Simulation summary

formula  space group  case  functional  result
La6GeTe5  #12  -  HSE  density of states within about 0.4 eV of the Fermi level 0.421 states/eV per atom
Sn3PtS5Se3  Pm  Br substituting for S (site 1 of 5), 1 in 10  HSE06+D3(BJ)  computed widest gap near the Fermi level 0.892 eV; computed gap between filled and empty levels 0.000 eV